Simulation summary

Within WC, YLuNb2O8 (yttrium lutetium niobium oxide) (P2) is found to have a theoretical largest gap near E_F of 3.323 eV and a theoretical E_gap (HOMO-LUMO) of 3.323 eV. S substituting for C (site 2 of 5) in 15R-SiC (R3m) (1 in 35) was studied in hybrid DFT (HSE06), where its theoretical largest gap near E_F equals 2.815 eV and its theoretical E_gap (HOMO-LUMO) equals 0.000 eV. Experiment gives undoped SiC (15R, R3m) a band gap of 2.9 eV (300 K). Mg15AuC24 (Cm) was studied in hybrid DFT (HSE06), where its theoretical largest gap near E_F equals 0.883 eV, its theoretical E_gap (HOMO-LUMO) equals 0.362 eV and its maximum atom-resolved spin moment equals 0.173 μ_B. A neutral Cd-on-Zn antisite (site 1 of 2) in CdHg3Zn2S6 (Cm) (36-atom cell) was studied in hybrid DFT (HSE06), where its theoretical largest gap near E_F equals 1.384 eV and its theoretical E_gap (HOMO-LUMO) equals 1.384 eV.